Simulation summary

| compound | symmetry | system | theory | remark | result | lab value |
|---|---|---|---|---|---|---|
| chalcopyrite CuBS2 | - | tantalum at the copper position, 1 of 8 replaced | HSE06 | doubtful: it includes the strain energy of another functional's geometry | substitution energy E_sub 3.9 eV | - |
| 21R-SiC | R3m, No. 160 | selenium at the carbon position (site 1 of 7), Se doping level: 14.3% | HSE06 | - | calculated highest occupied to lowest unoccupied eigenvalue gap 0.000 eV | - |
| Ag2Au3Pt2(001) slab | C2/m, No. 12 | 17.0 Å slab | r2SCAN | - | WF 4.8 eV | - |
| MnCrGa | Fmm2 | - | TASK | - | D(E) averaged from about 0.4 eV below to about 0.4 eV above EF 0.646 states/eV per atom | - |
| Mg8S6TeSe | I-42m, No. 121 | - | PBEsol | - | volume 24 Å^3/atom | - |
| ZnCu2SiS4 | Fmm2, No. 42 | - | MN12-SX | - | calculated band gap 2.6 eV | ZnCu2SiS4 (orthorhombic, wurtzite-derived, Pmn21): band gap = 3.25 eV |
| Fe4Rh5Zn | P4/mmm | (110) surface, 4.2 Å film | PET-OMat-S (machine-learned potential) | - | E_surf 1.8 J/m2 | - |
| In4Se3S | Pm | sheet, 2 layers | HSE06+D3 | - | calculated band gap 1.9 eV | - |
| InCuS2(010) slab | Pna2_1, No. 33 | 3.9 Å slab | HSE06 | - | calculated band gap 2.3 eV | bulk InCuS2 (chalcopyrite, I-42d): band gap = 1.54 eV |
| W2TaB4 | Immm, No. 71 | neutral interstitial hydrogen, vs. pure elements, 35 atoms/cell | PBEsol | - | defect formation enthalpy ΔHf 1.5 eV | - |
| InCa3N3(0001) slab | P6_3/m, No. 176 | 12.5 Å slab | PBEsol | - | ionisation energy 4.0 eV | - |
| InPt3(100) slab | I4/mmm, No. 139 | 6.1 Å slab | r2SCAN | - | WF 5.1 eV | - |
| TlHSnF6 | P1 | neutral F vacancy (site 6 of 6), 36-atom cell | PBEsol | - | mean radial shift ⟨Δr⟩ of the defect's first neighbours (negative if inward) -0.354 Å; max. displacement of host atoms 1.476 Å | - |
| MoPt2-type Pt2W | - | - | r²SCAN+SOC | - | volume 15 Å^3/atom | - |
| Ir2As2TeSe | P2_1, No. 4 | - | MACE-MPA-0 (machine-learned potential) | - | Voigt–Reuss–Hill shear modulus 83.67 GPa; polycrystalline Young's modulus (Hill) 210.7 GPa; frequency of the highest optical mode at Γ in the computed cell 247.9 cm⁻¹; E_mix (ref. IrAsTe and IrAsSe, both P213) 17.84 meV/atom; Poisson's ratio (Hill) 0.259; longitudinal sound velocity vl (polycrystalline) 4.915 km s⁻¹ | - |
| Sb2SSeI2 | Pm | sheet, 2 layers | HISS+SOC | doubtful | electron affinity 4.6 eV | - |
| TiSc4Sb5(001) slab | I4/mmm, No. 139 | 14.4 Å slab | r2SCAN | - | WF 4.2 eV | - |
| CuPN2 | I-42d | Co substituting for P, 1 in 8 | r²SCANh | - | calculated largest gap near EF 2.099 eV; calculated highest occupied to lowest unoccupied eigenvalue gap 0.780 eV | - |
| Ca5S4Se(010) slab | C2/m, No. 12 | 8.0 Å slab | PBEsol | - | electron affinity 2.4 eV | - |
| MoGeSi | P4/nmm, No. 129 | neutral germanium-on-silicon antisite, supercell size: 24 atoms | r2SCAN | - | D(E) averaged from about 0.4 eV below to about 0.4 eV above EF 0.127 states/eV per atom | - |
| Pd6Y2Sb3 | P31m, No. 157 | tin at the antimony position, 1 of 9 replaced | PBEsol | - | D(E) averaged from about 0.4 eV below to about 0.4 eV above EF 0.441 states/eV per atom | - |
| Ni2Cu2ScLa | P-3m1, No. 164 | - | TPSS | - | D(E) averaged from about 0.4 eV below to about 0.4 eV above EF 0.646 states/eV per atom | - |
| Ga6AuCa | P4/mmm, No. 123 | cadmium at the gold position, 1 of 4 replaced | r2SCAN | - | substitution energy E_sub 1.4 eV | - |
| Zn2Ni9Ti | P4/mmm, No. 123 | neutral vacant nickel site (site 3 of 4), supercell size: 48 atoms | PBEsol | - | D(E) averaged from about 0.4 eV below to about 0.4 eV above EF 1.114 states/eV per atom; spin polarization near the Fermi level -27.36 %; total spin magnetic moment of the cell 8.65 μB; maximum spin magnetic moment on a single atom 0.431 μB | - |